Relaxed structures from a DFT study of a Ga vacancy near the interface of pseudomorphic Al0.25Ga0.75N on GaN(0001)

They can include metastable forms and reference structures, such as a clean host or a free molecule. Learned potentials proposed many of the starting structures, and made any amorphous part.

A periodic cell (Al20Ga139N160, charge +2, net moment 1 μB), relaxed in r2SCAN:
319
Lattice="12.7344 0 0 0 11.0283 0 0 0 25.7721" pbc="T T T"
N 6.378 1.838 0.709
N 3.259 1.877 0.664
N 9.549 1.85 0.656
N 1.577 4.574 0.706
N 4.776 4.606 0.711
N 7.952 4.598 0.705
N 11.127 4.592 0.698
N 3.187 7.347 0.712
N 12.726 7.347 0.667
N 6.372 7.356 0.661
N 9.551 7.359 0.704
N 1.598 10.052 0.736
N 4.786 10.103 0.712
N 7.968 10.108 0.706
N 11.155 10.128 0.707
Ga 4.754 0.917 1.31
Ga 7.944 0.912 1.324
Ga 11.056 0.896 1.337
Ga 3.189 3.646 1.314
Ga 6.358 3.674 1.332
Ga 9.529 3.68 1.33
Ga 12.716 3.761 1.346
Ga 1.59 6.449 1.324
Ga 4.787 6.439 1.321
Ga 7.948 6.439 1.326
Ga 11.14 6.455 1.325
Ga 0.017 9.191 1.325
Ga 3.192 9.203 1.331
Ga 6.371 9.182 1.327
Ga 9.543 9.188 1.341
N 1.47 0.94 1.805
N 1.614 0.856 2.992
N 4.79 0.902 3.285
N 7.969 0.909 3.282
N 11.145 0.913 3.27
N 0.003 3.674 3.275
N 3.183 3.681 3.285
N 6.369 3.669 3.292
N 9.55 3.669 3.285
N 1.591 6.427 3.285
N 4.788 6.434 3.285
N 7.961 6.433 3.285
N 11.141 6.431 3.281
N 3.207 9.176 3.296
N 6.376 9.185 3.288
N 9.559 9.19 3.292
N 12.726 9.176 3.29
Ga 6.395 1.837 3.929
Ga 9.518 1.846 3.941
Ga 1.608 4.603 3.941
Ga 4.8 4.613 3.929
Ga 7.954 4.6 3.93
Ga 11.11 4.615 3.936
Ga 3.202 7.322 3.932
Ga 12.727 7.322 3.938
Ga 6.377 7.353 3.936
Ga 9.544 7.351 3.933
Ga 4.797 10.096 3.942
Ga 7.962 10.1 3.935
Ga 11.141 10.087 3.945
Ga 3.363 1.928 3.97
Ga 12.571 1.93 3.986
Ga 1.604 9.914 3.966
N 0.009 1.831 5.867
N 3.18 1.83 5.863
N 6.37 1.834 5.878
N 9.558 1.834 5.879
N 1.591 4.592 5.88
N 4.776 4.59 5.878
N 7.963 4.591 5.879
N 11.148 4.589 5.876
N 3.185 7.348 5.88
N 6.37 7.348 5.884
N 9.555 7.348 5.88
N 0.002 7.35 5.882
N 1.595 10.112 5.863
N 4.782 10.104 5.886
N 7.963 10.106 5.883
N 11.145 10.109 5.882
Ga 1.599 0.912 6.528
Ga 4.793 0.904 6.537
Ga 7.96 0.912 6.534
Ga 11.13 0.904 6.545
Ga 0.004 3.692 6.544
Ga 3.186 3.687 6.537
Ga 6.371 3.674 6.531
Ga 9.549 3.676 6.534
Ga 1.595 6.435 6.535
Ga 4.782 6.43 6.532
Ga 7.961 6.429 6.531
Ga 11.141 6.433 6.534
Ga 3.203 9.18 6.537
Ga 6.376 9.182 6.534
Ga 9.547 9.183 6.535
Ga 12.725 9.183 6.538
N 1.593 0.917 8.461
N 4.775 0.918 8.473
N 7.961 0.918 8.476
N 11.147 0.918 8.476
N 0.002 3.672 8.477
N 3.184 3.672 8.472
N 6.368 3.674 8.477
N 9.553 3.674 8.475
N 1.593 6.43 8.476
N 4.776 6.431 8.476
N 7.961 6.431 8.476
N 11.145 6.43 8.476
N 0.004 9.19 8.473
N 3.183 9.189 8.476
N 6.369 9.189 8.478
N 9.554 9.189 8.479
Ga 0.003 1.834 9.129
Ga 3.186 1.836 9.124
Ga 6.37 1.837 9.126
Ga 9.55 1.838 9.126
Ga 1.595 4.595 9.129
Ga 4.778 4.595 9.125
Ga 7.961 4.595 9.125
Ga 11.14 4.595 9.128
Ga 0.002 7.349 9.125
Ga 3.186 7.347 9.126
Ga 6.37 7.35 9.123
Ga 9.551 7.348 9.126
Ga 1.593 10.108 9.127
Ga 4.78 10.107 9.126
Ga 7.96 10.108 9.127
Ga 11.144 10.106 9.129
N 0.002 1.835 11.071
N 3.183 1.837 11.064
N 6.367 1.835 11.071
N 9.552 1.838 11.067
N 1.594 4.596 11.072
N 4.772 4.595 11.071
N 7.962 4.596 11.072
N 11.142 4.596 11.073
N 3.184 7.35 11.071
N 9.552 7.349 11.072
N 0.001 7.353 11.067
N 6.368 7.351 11.067
N 1.59 10.112 11.07
N 4.777 10.111 11.071
N 7.958 10.111 11.073
N 11.146 10.111 11.072
Ga 1.594 0.92 11.722
Ga 4.774 0.92 11.718
Ga 7.961 0.919 11.719
Ga 11.141 0.92 11.72
Ga 0 3.676 11.71
Ga 3.184 3.674 11.719
Ga 6.367 3.676 11.707
Ga 9.551 3.674 11.72
Ga 1.591 6.434 11.719
Ga 4.777 6.434 11.718
Ga 7.957 6.434 11.718
Ga 11.144 6.434 11.72
Ga 0.001 9.188 11.72
Ga 3.184 9.19 11.708
Ga 6.368 9.188 11.718
Ga 9.551 9.19 11.708
N 6.366 3.678 13.648
N 3.182 9.192 13.649
N 9.55 9.192 13.65
N 1.622 0.939 13.674
N 4.743 0.938 13.671
N 7.989 0.939 13.673
N 11.111 0.938 13.674
N 3.182 3.641 13.672
N 9.55 3.642 13.674
N -0.001 3.677 13.651
N 1.56 6.452 13.672
N 4.805 6.452 13.671
N 7.927 6.452 13.672
N 11.173 6.452 13.673
N -0.001 9.156 13.673
N 6.366 9.156 13.671
Ga -0.001 1.84 14.295
Al 3.183 1.84 14.28
Ga 6.366 1.84 14.291
Al 9.55 1.839 14.28
Ga 1.591 4.596 14.293
Ga 4.775 4.597 14.291
Ga 7.957 4.596 14.291
Ga 11.142 4.596 14.293
Al -0.001 7.354 14.279
Ga 3.183 7.354 14.292
Al 6.366 7.354 14.278
Ga 9.55 7.354 14.292
Ga 1.591 10.111 14.293
Ga 4.774 10.11 14.291
Ga 7.958 10.111 14.291
Ga 11.141 10.111 14.293
N 3.181 1.841 16.173
N 9.55 1.84 16.174
N 6.365 1.876 16.246
N 1.558 4.58 16.249
N 4.804 4.58 16.246
N 7.926 4.58 16.246
N 11.172 4.58 16.249
N 3.182 7.391 16.246
N 6.365 7.355 16.171
N 9.549 7.391 16.247
N 12.733 7.355 16.172
N 1.621 10.095 16.248
N 4.742 10.094 16.246
N 7.987 10.094 16.246
N 11.11 10.095 16.249
N 12.732 1.877 16.251
Ga 4.768 0.924 16.848
Ga 7.961 0.925 16.848
Ga 3.182 3.672 16.848
Al 6.364 3.679 16.844
Ga 9.547 3.673 16.847
Al 12.732 3.68 16.848
Ga 1.584 6.441 16.849
Ga 4.779 6.44 16.849
Ga 7.95 6.44 16.847
Ga 11.147 6.441 16.848
Al 3.182 9.193 16.845
Ga 6.364 9.186 16.848
Al 9.548 9.193 16.844
Ga 12.733 9.186 16.848
Ga 1.596 0.926 16.85
Ga 11.134 0.925 16.851
N 6.362 3.68 18.738
N 12.731 3.68 18.746
N 3.181 9.194 18.738
N 9.547 9.195 18.739
N 1.621 0.943 18.814
N 4.739 0.941 18.807
N 7.987 0.942 18.807
N 11.107 0.942 18.816
N 3.181 3.642 18.808
N 9.546 3.643 18.808
N 1.557 6.458 18.809
N 4.804 6.457 18.808
N 7.922 6.457 18.807
N 11.173 6.458 18.809
N 6.363 9.157 18.807
N 12.732 9.156 18.809
Al 3.184 1.843 19.404
Ga 6.362 1.849 19.405
Al 9.543 1.843 19.401
Ga 12.733 1.849 19.405
Ga 1.588 4.6 19.402
Ga 4.778 4.597 19.406
Ga 7.946 4.597 19.403
Ga 11.141 4.6 19.4
Ga 3.182 7.364 19.408
Al 6.363 7.357 19.405
Ga 9.546 7.363 19.404
Al 12.733 7.357 19.407
Ga 1.596 10.107 19.404
Ga 4.766 10.11 19.408
Ga 7.959 10.11 19.405
Ga 11.134 10.105 19.402
N 3.182 1.844 21.3
N 9.541 1.845 21.299
N 6.362 7.357 21.298
N 12.733 7.361 21.303
N 6.36 1.881 21.369
N 12.731 1.882 21.392
N 1.558 4.585 21.369
N 4.802 4.581 21.369
N 7.919 4.581 21.367
N 11.167 4.587 21.368
N 3.18 7.399 21.373
N 9.545 7.396 21.368
N 1.623 10.095 21.371
N 4.737 10.095 21.371
N 7.987 10.095 21.369
N 11.108 10.091 21.372
Ga 1.613 0.918 21.945
Ga 11.115 0.918 21.927
Al 12.73 3.701 21.936
Ga 4.766 0.925 21.97
Ga 7.952 0.925 21.962
Ga 3.183 3.673 21.967
Al 6.359 3.681 21.966
Ga 9.54 3.679 21.956
Ga 1.586 6.447 21.965
Ga 4.778 6.442 21.966
Ga 7.946 6.442 21.96
Ga 11.144 6.45 21.959
Ga 0.003 9.189 21.973
Al 3.181 9.197 21.977
Ga 6.361 9.187 21.963
Al 9.543 9.193 21.964
N 1.617 0.948 23.945
N 4.728 0.941 23.929
N 7.988 0.944 23.927
N 11.095 0.941 23.934
N 3.175 3.637 23.928
N 9.543 3.643 23.923
N 6.359 3.679 23.865
N 12.725 3.699 23.864
N 1.554 6.458 23.932
N 4.805 6.459 23.928
N 7.921 6.458 23.925
N 11.175 6.462 23.927
N 0.004 9.163 23.938
N 3.172 9.206 23.876
N 6.365 9.155 23.926
N 9.55 9.198 23.865
Ga 12.728 1.848 24.289
Ga 6.353 1.845 24.522
Al 9.531 1.852 24.52
Ga 1.601 4.604 24.512
Ga 4.772 4.598 24.524
Ga 7.941 4.601 24.517
Ga 11.122 4.61 24.506
Al 0 7.36 24.532
Ga 3.184 7.368 24.523
Al 6.363 7.357 24.529
Ga 9.543 7.362 24.513
Ga 4.77 10.112 24.524
Ga 7.955 10.111 24.517
Ga 11.14 10.096 24.514
Al 3.177 1.842 24.576
Ga 1.596 10.128 24.583

A periodic cell (Al20Ga139N160, charge +3), relaxed in r2SCAN:
319
Lattice="12.7344 0 0 0 11.0283 0 0 0 25.7721" pbc="T T T"
N 3.274 1.909 0.617
N 9.567 1.848 0.652
N 6.383 1.856 0.703
N 1.62 4.627 0.687
N 4.78 4.645 0.709
N 7.964 4.594 0.703
N 11.142 4.586 0.688
N 9.538 7.34 0.695
N 0.006 7.358 0.667
N 3.172 7.426 0.716
N 6.369 7.374 0.663
N 4.766 10.133 0.716
N 7.955 10.117 0.703
N 11.118 10.073 0.7
N 1.531 10.289 0.927
Ga 7.913 0.919 1.331
Ga 4.73 0.963 1.296
Ga 3.21 3.634 1.299
Ga 6.354 3.689 1.329
Ga 9.533 3.678 1.345
Ga 7.931 6.428 1.331
Ga 1.624 6.488 1.344
Ga 4.784 6.466 1.328
Ga 11.119 6.463 1.333
Ga 9.486 9.143 1.349
Ga 6.356 9.196 1.335
Ga 10.859 0.743 1.43
Ga 0.03 4.016 1.425
Ga 12.651 9.128 1.392
Ga 3.228 9.234 1.409
N 1.163 0.464 1.571
N 1.312 0.566 2.84
N 4.789 0.891 3.276
N 7.97 0.898 3.281
N 11.107 0.883 3.286
N 0.016 3.647 3.266
N 3.188 3.672 3.275
N 6.37 3.66 3.288
N 9.548 3.652 3.286
N 1.595 6.407 3.291
N 4.787 6.429 3.284
N 7.956 6.42 3.284
N 11.138 6.392 3.279
N 3.221 9.143 3.33
N 12.697 9.111 3.31
N 6.372 9.181 3.289
N 9.546 9.165 3.292
Ga 12.697 1.812 3.847
Ga 6.404 1.83 3.936
Ga 4.812 4.615 3.934
Ga 7.953 4.59 3.938
Ga 6.376 7.348 3.944
Ga 9.541 7.324 3.946
Ga 1.599 9.935 3.937
Ga 7.956 10.089 3.947
Ga 9.517 1.839 3.967
Ga 3.438 1.959 3.999
Ga 1.625 4.583 3.961
Ga 11.109 4.573 3.956
Ga 3.206 7.305 3.961
Ga 12.723 7.279 3.965
Ga 11.125 10.049 3.976
Ga 4.8 10.09 3.963
N 0.028 1.802 5.783
N 1.595 10.092 5.848
N 3.189 1.819 5.864
N 6.374 1.822 5.879
N 9.56 1.822 5.89
N 1.596 4.576 5.883
N 4.78 4.579 5.878
N 7.966 4.579 5.881
N 11.152 4.568 5.88
N 0.003 7.326 5.894
N 3.186 7.33 5.895
N 6.373 7.337 5.887
N 9.559 7.331 5.885
N 4.785 10.093 5.896
N 7.966 10.093 5.887
N 11.145 10.088 5.893
Ga 1.594 0.892 6.513
Ga 7.964 0.898 6.546
Ga 11.154 0.901 6.521
Ga 0.009 3.646 6.519
Ga 3.191 3.679 6.55
Ga 6.375 3.662 6.54
Ga 9.55 3.663 6.545
Ga 4.786 6.419 6.546
Ga 7.962 6.416 6.54
Ga 11.143 6.412 6.548
Ga 0.001 9.166 6.54
Ga 3.196 9.169 6.54
Ga 6.378 9.17 6.547
Ga 9.547 9.167 6.549
Ga 4.802 0.889 6.552
Ga 1.596 6.417 6.552
N 1.597 0.907 8.448
N 4.78 0.91 8.48
N 7.965 0.908 8.481
N 11.157 0.91 8.458
N 0.006 3.653 8.459
N 3.188 3.662 8.477
N 6.372 3.665 8.48
N 9.556 3.665 8.479
N 1.595 6.417 8.484
N 4.78 6.421 8.483
N 7.964 6.422 8.48
N 11.147 6.417 8.482
N 0.008 9.178 8.473
N 3.185 9.18 8.477
N 6.373 9.179 8.484
N 9.556 9.178 8.486
Ga 0.008 1.822 9.127
Ga 3.186 1.825 9.126
Ga 6.375 1.829 9.134
Ga 9.56 1.827 9.124
Ga 1.594 4.58 9.129
Ga 4.782 4.585 9.134
Ga 7.965 4.586 9.133
Ga 11.149 4.579 9.128
Ga 0.004 7.339 9.132
Ga 3.188 7.339 9.133
Ga 6.373 7.341 9.132
Ga 9.555 7.338 9.135
Ga 1.596 10.1 9.127
Ga 4.781 10.097 9.133
Ga 7.963 10.099 9.136
Ga 11.15 10.1 9.125
N 0.006 1.829 11.069
N 3.185 1.832 11.065
N 6.371 1.83 11.076
N 9.558 1.831 11.066
N 1.596 4.589 11.072
N 4.776 4.59 11.076
N 7.966 4.591 11.076
N 11.148 4.589 11.072
N 0.004 7.348 11.071
N 3.186 7.345 11.075
N 6.371 7.346 11.072
N 9.556 7.344 11.078
N 1.593 10.108 11.07
N 4.78 10.105 11.075
N 7.961 10.105 11.078
N 11.15 10.107 11.069
Ga 1.597 0.915 11.724
Ga 4.777 0.915 11.721
Ga 7.966 0.916 11.722
Ga 11.146 0.915 11.722
Ga 0.004 3.669 11.712
Ga 3.186 3.669 11.722
Ga 6.371 3.672 11.712
Ga 9.556 3.669 11.72
Ga 1.593 6.429 11.721
Ga 4.78 6.43 11.722
Ga 7.961 6.429 11.724
Ga 11.148 6.428 11.722
Ga 0.003 9.185 11.721
Ga 3.186 9.186 11.71
Ga 6.371 9.184 11.722
Ga 9.556 9.186 11.71
N 1.624 0.939 13.677
N 4.745 0.939 13.674
N 7.994 0.939 13.676
N 11.116 0.939 13.676
N 3.184 3.642 13.676
N 9.555 3.641 13.676
N 0.002 3.676 13.654
N 6.369 3.678 13.652
N 1.563 6.451 13.675
N 4.808 6.453 13.675
N 7.931 6.453 13.677
N 11.176 6.451 13.676
N 0.002 9.157 13.675
N 3.184 9.193 13.652
N 6.369 9.157 13.675
N 9.555 9.193 13.653
Ga 0.002 1.84 14.297
Al 3.186 1.84 14.282
Ga 6.37 1.841 14.29
Al 9.554 1.84 14.281
Ga 1.593 4.597 14.294
Ga 4.778 4.598 14.291
Ga 7.961 4.597 14.291
Ga 11.146 4.597 14.294
Al 0.003 7.354 14.279
Ga 3.185 7.355 14.291
Al 6.369 7.355 14.28
Ga 9.553 7.355 14.292
Ga 1.594 10.112 14.294
Ga 4.777 10.111 14.291
Ga 7.962 10.111 14.291
Ga 11.145 10.112 14.294
N 3.184 1.845 16.178
N 9.554 1.845 16.178
N 6.368 1.882 16.247
N 4.807 4.587 16.247
N 7.929 4.585 16.248
N 0.002 7.361 16.174
N 3.184 7.397 16.248
N 6.368 7.361 16.174
N 9.552 7.396 16.25
N 4.745 10.099 16.247
N 7.99 10.099 16.249
N 0.001 1.882 16.257
N 1.561 4.587 16.254
N 11.176 4.586 16.254
N 1.623 10.101 16.253
N 11.113 10.101 16.254
Ga 1.599 0.932 16.85
Ga 4.772 0.929 16.844
Ga 7.964 0.93 16.843
Al 0.001 3.686 16.848
Ga 3.187 3.68 16.843
Al 6.367 3.685 16.84
Ga 9.55 3.679 16.843
Ga 1.588 6.449 16.847
Ga 4.781 6.447 16.846
Ga 7.953 6.445 16.845
Ga 11.15 6.448 16.845
Ga 0.001 9.191 16.845
Al 3.186 9.199 16.842
Ga 6.367 9.192 16.846
Al 9.55 9.199 16.843
Ga 11.138 0.931 16.851
N 6.366 3.69 18.736
N 3.184 9.205 18.74
N 9.549 9.204 18.742
N 4.744 0.949 18.807
N 1.623 0.953 18.824
N 7.991 0.951 18.807
N 11.112 0.951 18.828
N 0 3.689 18.754
N 3.186 3.656 18.806
N 9.548 3.653 18.809
N 1.56 6.473 18.813
N 4.806 6.47 18.81
N 7.924 6.466 18.808
N 11.176 6.471 18.812
N 0 9.166 18.812
N 6.364 9.168 18.811
Ga 0.002 1.86 19.402
Al 3.193 1.858 19.391
Ga 6.366 1.86 19.397
Al 9.542 1.855 19.394
Ga 1.596 4.615 19.39
Ga 4.784 4.612 19.398
Ga 7.948 4.608 19.397
Ga 11.139 4.613 19.39
Al 0.001 7.369 19.406
Ga 3.187 7.379 19.408
Al 6.365 7.368 19.402
Ga 9.546 7.371 19.399
Ga 1.599 10.113 19.394
Ga 4.768 10.12 19.406
Ga 7.959 10.121 19.4
Ga 11.136 10.11 19.395
N 3.197 1.866 21.288
N 9.539 1.86 21.297
N 0 7.381 21.312
N 6.364 7.372 21.3
N 0.001 1.898 21.427
N 6.367 1.898 21.364
N 1.566 4.61 21.36
N 4.81 4.602 21.364
N 7.923 4.594 21.367
N 11.165 4.606 21.365
N 3.184 7.423 21.384
N 9.544 7.407 21.369
N 1.624 10.104 21.372
N 4.732 10.107 21.378
N 7.986 10.109 21.37
N 11.109 10.094 21.378
Ga 1.646 0.926 21.907
Ga 11.098 0.919 21.902
Al 0.001 3.743 21.91
Ga 3.192 3.697 21.95
Ga 9.54 3.694 21.949
Ga 4.779 0.941 21.959
Ga 7.949 0.939 21.956
Al 6.362 3.696 21.96
Ga 1.592 6.468 21.957
Ga 4.78 6.459 21.963
Ga 7.943 6.453 21.954
Ga 11.142 6.468 21.952
Ga 0.008 9.206 21.973
Al 3.178 9.218 21.988
Ga 6.359 9.201 21.96
Al 9.536 9.201 21.957
N 11.102 0.948 23.936
N 1.645 0.977 23.923
N 4.742 0.958 23.912
N 7.995 0.959 23.926
N 0.001 3.731 23.852
N 3.182 3.671 23.905
N 6.36 3.698 23.862
N 9.551 3.655 23.925
N 1.557 6.485 23.93
N 4.798 6.489 23.932
N 7.916 6.469 23.924
N 11.179 6.481 23.93
N 6.355 9.172 23.929
N 9.543 9.206 23.863
N 3.141 9.25 23.918
N 0.017 9.194 23.974
Ga 0.007 1.866 24.07
Ga 6.357 1.864 24.516
Al 9.539 1.863 24.511
Ga 1.618 4.629 24.49
Ga 4.776 4.622 24.522
Ga 7.943 4.611 24.513
Ga 11.127 4.624 24.489
Al 0.006 7.374 24.525
Ga 3.181 7.397 24.521
Al 6.361 7.375 24.529
Ga 9.535 7.367 24.502
Ga 4.77 10.143 24.525
Ga 7.947 10.126 24.509
Ga 11.125 10.104 24.503
Al 3.21 1.885 24.567
Ga 1.576 10.199 24.572

A periodic cell (Al20Ga139N160, charge +4, net moment 1 μB), relaxed in r2SCAN:
319
Lattice="12.7344 0 0 0 11.0283 0 0 0 25.7721" pbc="T T T"
N 9.554 1.847 0.649
N 3.391 1.974 0.573
N 6.367 1.858 0.694
N 1.61 4.619 0.683
N 4.779 4.629 0.698
N 7.96 4.591 0.698
N 11.135 4.587 0.683
N 9.534 7.34 0.69
N 0.002 7.356 0.661
N 3.171 7.414 0.711
N 6.365 7.363 0.657
N 4.761 10.123 0.713
N 7.949 10.115 0.699
N 11.118 10.075 0.696
N 1.544 10.293 0.914
Ga 4.8 0.91 1.335
Ga 7.914 0.914 1.329
Ga 3.201 3.718 1.336
Ga 6.364 3.692 1.336
Ga 9.531 3.677 1.345
Ga 7.933 6.426 1.331
Ga 1.614 6.493 1.345
Ga 4.784 6.466 1.329
Ga 11.111 6.463 1.332
Ga 9.484 9.142 1.348
Ga 6.362 9.181 1.336
Ga 10.841 0.739 1.43
Ga 0.013 4.023 1.43
Ga 12.638 9.12 1.391
Ga 3.23 9.211 1.415
N 1.181 0.45 1.557
N 1.325 0.565 2.819
N 4.786 0.889 3.281
N 7.969 0.899 3.277
N 11.112 0.885 3.281
N 0.015 3.651 3.266
N 3.184 3.671 3.279
N 6.369 3.659 3.288
N 9.547 3.653 3.284
N 1.593 6.406 3.288
N 4.786 6.426 3.28
N 7.955 6.42 3.281
N 11.137 6.395 3.276
N 3.22 9.141 3.33
N 12.698 9.116 3.303
N 6.37 9.18 3.286
N 9.546 9.167 3.288
Ga 12.687 1.823 3.858
Ga 4.82 4.62 3.949
Ga 7.955 4.592 3.945
Ga 6.377 7.346 3.949
Ga 9.54 7.326 3.949
Ga 1.598 9.93 3.944
Ga 6.414 1.833 3.95
Ga 9.517 1.841 3.971
Ga 3.45 1.968 4.026
Ga 1.616 4.588 3.974
Ga 11.104 4.579 3.962
Ga 3.204 7.301 3.968
Ga 12.72 7.28 3.968
Ga 11.123 10.05 3.979
Ga 4.8 10.079 3.977
Ga 7.956 10.088 3.951
N 0.029 1.804 5.784
N 1.596 10.093 5.848
N 3.192 1.822 5.875
N 6.374 1.822 5.882
N 9.559 1.822 5.888
N 1.596 4.577 5.888
N 4.779 4.579 5.882
N 7.965 4.579 5.881
N 11.152 4.57 5.881
N 0.003 7.328 5.892
N 3.185 7.329 5.896
N 6.372 7.337 5.886
N 9.558 7.332 5.884
N 4.784 10.093 5.9
N 7.965 10.094 5.886
N 11.145 10.089 5.891
Ga 1.593 0.892 6.521
Ga 11.153 0.9 6.527
Ga 0.007 3.649 6.528
Ga 7.963 6.417 6.546
Ga -0.001 9.167 6.547
Ga 3.196 9.169 6.549
Ga 4.805 0.887 6.566
Ga 7.966 0.897 6.554
Ga 3.19 3.684 6.565
Ga 6.377 3.663 6.55
Ga 9.55 3.663 6.552
Ga 1.595 6.42 6.56
Ga 4.786 6.421 6.555
Ga 11.142 6.414 6.554
Ga 6.38 9.169 6.554
Ga 9.547 9.167 6.554
N 1.597 0.908 8.45
N 4.78 0.91 8.486
N 7.965 0.908 8.484
N 11.157 0.911 8.459
N 0.006 3.654 8.462
N 3.188 3.663 8.484
N 6.372 3.665 8.484
N 9.556 3.665 8.481
N 1.595 6.418 8.488
N 4.78 6.421 8.486
N 7.964 6.422 8.481
N 11.148 6.418 8.483
N 0.008 9.179 8.474
N 3.185 9.18 8.48
N 6.373 9.18 8.486
N 9.556 9.178 8.486
Ga 0.008 1.823 9.133
Ga 3.186 1.825 9.134
Ga 6.376 1.829 9.143
Ga 9.56 1.827 9.13
Ga 1.593 4.582 9.138
Ga 4.783 4.587 9.143
Ga 7.966 4.587 9.139
Ga 11.148 4.581 9.134
Ga 0.003 7.341 9.138
Ga 3.188 7.339 9.14
Ga 6.374 7.341 9.139
Ga 9.555 7.338 9.14
Ga 1.595 10.1 9.134
Ga 4.782 10.096 9.141
Ga 7.963 10.099 9.142
Ga 11.15 10.101 9.131
N 0.006 1.829 11.072
N 3.185 1.832 11.07
N 6.371 1.831 11.081
N 9.558 1.832 11.069
N 1.596 4.589 11.076
N 4.776 4.591 11.081
N 7.966 4.591 11.079
N 11.147 4.589 11.075
N 0.003 7.349 11.074
N 3.186 7.346 11.079
N 6.371 7.347 11.076
N 9.556 7.344 11.08
N 1.593 10.109 11.073
N 4.78 10.106 11.079
N 7.961 10.106 11.081
N 11.15 10.108 11.072
Ga 1.597 0.915 11.729
Ga 4.777 0.916 11.726
Ga 7.967 0.916 11.726
Ga 11.146 0.915 11.726
Ga 0.003 3.67 11.717
Ga 3.186 3.669 11.727
Ga 6.371 3.672 11.717
Ga 9.556 3.669 11.724
Ga 1.593 6.429 11.726
Ga 4.78 6.431 11.727
Ga 7.961 6.43 11.727
Ga 11.148 6.428 11.726
Ga 0.003 9.186 11.725
Ga 3.185 9.187 11.715
Ga 6.371 9.184 11.727
Ga 9.556 9.186 11.714
N 1.624 0.939 13.681
N 4.745 0.939 13.679
N 7.994 0.94 13.679
N 11.116 0.939 13.679
N 3.184 3.642 13.68
N 9.555 3.642 13.678
N 0.002 3.676 13.658
N 6.369 3.678 13.656
N 1.563 6.451 13.678
N 4.808 6.454 13.679
N 7.93 6.453 13.679
N 11.176 6.452 13.679
N 0.002 9.158 13.679
N 3.184 9.193 13.656
N 6.369 9.157 13.678
N 9.555 9.193 13.655
Ga 0.002 1.84 14.299
Al 3.185 1.84 14.284
Ga 6.37 1.841 14.292
Al 9.554 1.84 14.283
Ga 1.593 4.598 14.296
Ga 4.778 4.598 14.293
Ga 7.961 4.598 14.292
Ga 11.145 4.597 14.295
Al 0.002 7.355 14.28
Ga 3.185 7.355 14.293
Al 6.369 7.355 14.281
Ga 9.553 7.355 14.293
Ga 1.594 10.112 14.296
Ga 4.777 10.111 14.293
Ga 7.961 10.111 14.292
Ga 11.144 10.112 14.295
N 3.183 1.845 16.182
N 9.554 1.845 16.181
N 7.929 4.585 16.25
N 0.001 7.362 16.177
N 6.367 7.361 16.177
N 0.001 1.882 16.262
N 6.368 1.881 16.25
N 1.56 4.587 16.258
N 4.807 4.587 16.251
N 11.176 4.586 16.256
N 3.184 7.397 16.251
N 9.552 7.396 16.252
N 1.623 10.102 16.257
N 4.745 10.099 16.251
N 7.99 10.099 16.251
N 11.113 10.101 16.257
Ga 1.598 0.932 16.849
Ga 4.773 0.929 16.843
Ga 7.964 0.929 16.84
Ga 11.137 0.93 16.849
Al 0 3.686 16.847
Ga 3.187 3.68 16.841
Al 6.368 3.685 16.838
Ga 9.55 3.679 16.841
Ga 1.587 6.45 16.844
Ga 4.781 6.447 16.843
Ga 7.953 6.445 16.842
Ga 11.149 6.448 16.843
Ga 0 9.191 16.843
Al 3.186 9.199 16.841
Ga 6.367 9.192 16.844
Al 9.549 9.198 16.841
N 6.366 3.69 18.737
N 3.183 9.205 18.742
N 9.548 9.204 18.742
N 4.744 0.949 18.811
N 1.623 0.953 18.831
N 7.99 0.95 18.807
N 11.112 0.951 18.831
N -0.001 3.689 18.758
N 3.186 3.656 18.81
N 9.548 3.653 18.809
N 1.559 6.473 18.814
N 4.806 6.471 18.811
N 7.923 6.466 18.808
N 11.176 6.47 18.812
N 0 9.165 18.813
N 6.364 9.167 18.811
Ga -0.001 1.86 19.395
Al 3.193 1.858 19.387
Ga 6.368 1.86 19.388
Al 9.541 1.856 19.388
Ga 1.595 4.616 19.382
Ga 4.785 4.613 19.389
Ga 7.95 4.608 19.391
Ga 11.137 4.614 19.385
Al -0.001 7.368 19.401
Ga 3.186 7.378 19.401
Al 6.366 7.368 19.397
Ga 9.545 7.371 19.393
Ga 1.598 10.111 19.387
Ga 4.769 10.118 19.398
Ga 7.959 10.12 19.394
Ga 11.135 10.108 19.389
N 3.197 1.866 21.295
N 9.538 1.86 21.295
N 6.364 7.372 21.298
N 12.732 7.38 21.311
N 6.369 1.898 21.363
N 12.733 1.897 21.439
N 1.566 4.611 21.36
N 4.812 4.604 21.363
N 7.923 4.594 21.365
N 11.163 4.606 21.363
N 3.183 7.422 21.383
N 9.543 7.406 21.368
N 1.622 10.102 21.374
N 4.733 10.105 21.378
N 7.985 10.109 21.369
N 11.107 10.092 21.377
Ga 1.64 0.922 21.886
Ga 4.786 0.937 21.937
Ga 7.951 0.937 21.947
Ga 11.091 0.914 21.892
Ga 3.193 3.706 21.927
Al 6.365 3.697 21.949
Ga 9.54 3.694 21.941
Al 12.733 3.747 21.902
Ga 1.591 6.47 21.949
Ga 7.944 6.452 21.946
Ga 11.139 6.467 21.945
Ga 4.781 6.461 21.951
Ga 0.003 9.203 21.963
Al 3.179 9.215 21.979
Ga 6.362 9.199 21.951
Al 9.534 9.199 21.951
N -0.001 3.734 23.849
N 11.097 0.945 23.933
N 1.639 0.976 23.936
N 4.746 0.956 23.909
N 7.994 0.956 23.924
N 3.184 3.676 23.901
N 6.361 3.697 23.857
N 9.55 3.653 23.922
N 1.556 6.483 23.929
N 4.798 6.488 23.928
N 7.915 6.468 23.92
N 11.177 6.48 23.926
N 3.142 9.247 23.915
N 6.354 9.171 23.927
N 9.541 9.205 23.86
Ga 12.729 1.869 24.042
N 0.013 9.191 23.97
Al 3.208 1.884 24.46
Ga 6.366 1.865 24.495
Al 9.537 1.863 24.504
Ga 1.61 4.631 24.478
Ga 4.783 4.628 24.5
Ga 7.946 4.612 24.505
Ga 11.123 4.625 24.481
Al 0.001 7.372 24.517
Ga 3.18 7.392 24.513
Al 6.362 7.372 24.521
Ga 9.534 7.366 24.495
Ga 4.771 10.133 24.514
Ga 7.947 10.123 24.502
Ga 11.122 10.103 24.496
Ga 1.571 10.185 24.552
